{"formula": "Cu4RhTa", "sg": "F-43m, cubic", "xc": "PET-OMAD-S (machine-learned potential)", "bulk modulus B0 [GPa]": 206}
{"formula": "I2Mg2Se", "case": "antimony dopant on a selenium site (Sb_Se) in a sheet, 1 in 7", "xc": "N12-SX", "IP [eV]": 6.00}
{"formula": "Mg3Se7Zn4", "sg": "R3m, rhombohedral", "xc": "HSE", "unit cell dimension a [Å]": 4.101, "cell parameter along the c axis [Å]": 70.63}
{"formula": "Lu2SiO5", "sg": "P21/c", "case": "Ni substituting for Si, 1 in 4", "xc": "r²SCAN+rVV10", "energy of substitution [eV]": 8.32}
{"formula": "Ga2Ge4Ir4Sr", "case": "(001) surface slab, about 9 Å thick (on the ordered crystal's own axes), with Si for the outermost Ge", "xc": "HSE", "work function [eV]": 4.69}
{"formula": "orthorhombic AGS", "experiment": "AgGaS2 (I-42d): formation enthalpy = -302.8 kJ/mol (298 K, EMF)", "xc": "GGA-PBEsol", "formation energy from the elements [eV atom⁻¹]": -0.53}
{"formula": "CGe3Si3Sn", "sg": "Amm2, orthorhombic", "case": "bismuth dopant on a silicon site (Bi_Si) (4-fold site), 1 in 12", "xc": "DFT-LDA", "remark": "doubtful: it includes the strain energy of another functional's geometry", "energy of substitution [eV]": -0.14}
{"formula": "MgTi2CuZn2CdSi2", "sg": "Amm2", "xc": "GGA-PBEsol", "density of states within about 0.4 eV of the Fermi energy [states/eV per atom]": 0.518, "formation energy referenced to the Amm2 phases of Mg3CuZn2CdSi2 and Ti3CuZn2CdSi2 [meV atom⁻¹]": -18.85}
{"formula": "La2Cd3Ga2", "sg": "C2/m", "xc": "SevenNet-0 (machine-learned potential)", "bulk modulus B0 [GPa]": 54}
{"formula": "BiIn2Pt9", "sg": "P4/mmm, tetragonal", "case": "tin dopant on a bismuth site (Sn_Bi), 1 in 4", "xc": "r²SCAN", "energy of substitution [eV]": -1.44}
{"formula": "Co2NiRhW2", "sg": "C2, monoclinic", "xc": "GGA-PBEsol", "density of states within about 0.4 eV of the Fermi energy [states/eV per atom]": 1.093}
{"formula": "Ag2InY5", "sg": "I4/mcm, tetragonal", "xc": "r²SCAN", "unit cell dimension a [Å]": 8.036, "cell parameter along the c axis [Å]": 13.50}
{"formula": "(010)-oriented AlCoLa surface", "sg": "C2/m, monoclinic", "case": "8.9 Å film", "xc": "WC", "work function [eV]": 3.03}
{"formula": "SnZnSSe", "case": "Ga substituting for Zn in a sheet, 1 in 9", "xc": "r²SCAN", "unit cell dimension a [Å]": 3.853, "vertical height h between the lowest and highest atoms [Å]": 4.990, "avg. dopant–NN distance (3 neighbors) [Å]": 2.265, "relative variation of the area per atom [%]": -1.204}
{"formula": "B2 PdCu", "sg": "Pm-3m", "case": "Hf substituting for Cu, 1 in 16", "xc": "rMS-RPBEl", "density of states within about 0.4 eV of the Fermi energy [states/eV per atom]": 0.554}
{"formula": "AlIrSc2", "sg": "P4/mmm, tetragonal", "case": "neutral vacancy on the scandium sublattice (V_Sc), 32-atom cell", "xc": "r²SCAN", "mean outward relaxation of the nearest neighbours around the defect [Å]": -0.078, "largest displacement of a host atom [Å]": 0.554}
{"formula": "(010)-oriented Se3Ti2 surface", "sg": "P21/m, monoclinic", "case": "3.5 Å film", "xc": "GAM", "work function [eV]": 4.65}
{"formula": "Cu2GeS4Sr", "sg": "P3221, trigonal", "case": "neutral vacancy on the sulfur sublattice (V_S) (site 1 of 2), 24-atom cell, from the pure elements", "xc": "PET-OMat-S+D3(BJ) (machine-learned potential)", "energy of formation [eV]": 2.29}
{"formula": "(110)-oriented B1 cerium monoantimonide surface", "case": "13.3 Å film", "xc": "GGA-PBEsol", "mean nearest-neighbour distance [Å]": 3.101, "geometric slab thickness excluding atomic radii [Å]": 11.19, "minimum nearest-neighbour distance [Å]": 3.045}
{"formula": "CuPd4Si3Sr2", "sg": "P-4m2, tetragonal", "case": "gallium dopant on a silicon site (Ga_Si) (4-fold site), 1 in 12", "xc": "r²SCAN", "density of states within about 0.4 eV of the Fermi energy [states/eV per atom]": 0.479}
{"formula": "SrMgC4", "sg": "C2/m", "xc": "r²SCAN+D4", "remark": "doubtful: it includes the strain energy of another functional's geometry", "formation energy referenced to the C2/m phases of MgC2 and SrC2 [meV atom⁻¹]": 1.289}
{"formula": "H6Na4Ru", "sg": "R-3c, rhombohedral", "case": "iridium dopant on a ruthenium site (Ir_Ru), 1 in 4", "xc": "OFR2", "remark": "doubtful: it includes the strain energy of another functional's geometry", "energy of substitution [eV]": 0.15}
{"formula": "Ba6NiCu", "sg": "P-31c", "case": "(11-20) surface, 7.6 Å film", "xc": "r²SCAN", "calculated band gap [eV]": 0.00}
{"formula": "(101)-oriented Pt4RuW5 surface", "sg": "P4/mmm, tetragonal", "case": "10.8 Å film", "xc": "GGA-PBEsol", "work function [eV]": 4.97}